Task: estimate the DFT-r2SCAN result for a carbon dopant on an oxygen site (CO) in β-gallium oxide (space group C2/m) (threefold O site, two Ga_tet nearest neighbors, charge -1, 1 unpaired spin).
Answer: carbon–gallium distance for the 2 closest gallium neighbors 1.87 Å, C–Ga bond-stretching stiffness for each of the 2 Ga atoms closest to C 17.2 eV/Å², interatomic distance r(C–Ga) to the 3rd closest Ga atom 1.90 Å and C–Ga bond-stretching force constant k (3rd closest Ga atom) 15.2 eV/Å²